Simulation summary

With r2SCAN+rVV10, we obtain for P2/c LuTaO4(010) on P63/mmc WSe2(0001) a W_sep of 0.283 J/m², a shortest nearest-neighbor distance across the interface of 3.09 Å and a dipole potential step across the interface of 0.0113 eV.
With r2SCAN+rVV10, we obtain for the Zr(10-10) [P6_3/mmc]/Ti2AlN(10-10) [P6_3/mmc] interface a W_sep of 2.79 J/m², a shortest nearest-neighbor distance across the interface of 2.25 Å and a work function of Zr minus that of Ti2AlN of -0.269 eV.
With r2SCAN+rVV10 with HSE06 band edges, we obtain for an AlP(110) [F-43m]/K2Pt(111) [Fm-3m] junction, coincidence cell 2 a valence band offset ΔE_v (positive if lower in K2Pt) of -1.50 eV and a conduction band offset ΔE_c (positive if lower in K2Pt) of -1.05 eV.
Calculations on a-SiO2/AlO_x/a-HfO2 with DFT (r2SCAN) (remark: a learned potential made the glass) yield a Vth change of 0.183 V, an added thickness of 1.96 Å and an energy relative to the crystalline oxide, normalised per cation of 0.407 eV.
With r2SCAN+rVV10, we obtain for the PtIn2(111) [Fm-3m]/TaAs2(100) [C2/m] interface a W_sep of 1.60 J/m², a shortest nearest-neighbor distance across the interface of 2.66 Å and a work function of PtIn2 minus that of TaAs2 of -0.719 eV.
With r2SCAN+rVV10, we obtain for the Sn(100) [I4_1/amd]/Pa(101) [I4/mmm] interface, coincidence cell 4 a W_sep of 2.44 J/m², a shortest nearest-neighbor distance across the interface of 3.07 Å and a work function of Sn minus that of Pa of 0.500 eV.
With r2SCAN+rVV10 with HSE06 band edges, we obtain for a CoSi(111) [P2_13] contact to MnPS3(001) [C2/m] (remark: this method failed a lab check: a barrier's change between two metals on one substrate) an electron barrier height of 0.670 eV and a hole barrier height of 2.32 eV.
Calculations on the Pb(110) [Fm-3m]/CoO(100) [Fm-3m] interface with r2SCAN+rVV10 yield a shortest nearest-neighbor distance across the interface of 2.85 Å and a dipole potential step across the interface of 0.197 eV.
With G₀W₀@r2SCAN (with r2SCAN's spin-orbit coupling added), we obtain for BaPbF4 in P4/mmm a calculated smallest direct gap from G0W0 with spin-orbit coupling of 7.52 eV and a lowest direct bandgap relative to the fundamental bandgap (one-shot GW with spin-orbit interaction) of 1.05 eV.
With r2SCAN+rVV10, we obtain for the HfTe3(001) [P2_1/m]/GaAs(110) [F-43m] interface a shortest nearest-neighbor distance across the interface of 3.24 Å and a dipole potential step across the interface of -0.318 eV.
Calculations on I41/a CaZnF4(001) on Fm-3m KBr(100) with r2SCAN+rVV10 with HSE06 band edges yield a valence band offset ΔE_v (positive if lower in KBr) of -2.75 eV and a conduction band offset ΔE_c (positive if lower in KBr) of -0.440 eV.
Calculations on a vertical ZrNBr/GaS heterostructure of monolayers with HSE06 with r2SCAN's spin-orbit shift yield a calculated energy gap of GaS of 3.30 eV and a calculated energy gap of ZrNBr of 2.58 eV.
Calculations on Al3Sr on amorphous ZrO2 with DFT (r2SCAN) (remark: a learned potential made the glass; this method failed a lab check: effective work function on HfO₂) yield an effective work function of the metal on the dielectric of 3.59 eV.
With DFT (r2SCAN), we obtain for Zr2MoPd in Fm-3m (partner: sapphire(0001), face: (0 0 1)) a work of adhesion on sapphire(0001) (r2SCAN) of 1.71 J/m².
Calculations on P-3m1 MgAl2C2(10-11) on Pnma LaFeO3(100) with r2SCAN+rVV10 yield a W_sep of 1.85 J/m², a shortest nearest-neighbor distance across the interface of 1.77 Å and a dipole potential step across the interface of -0.167 eV.
Calculations on the GaAs/MgS interface grown on Ge(110) with HSE06+SOC (remark: this method failed a lab check: barrier for electrons) yield a conduction band offset ΔE_c (positive if lower in GaAs) of 0.539 eV.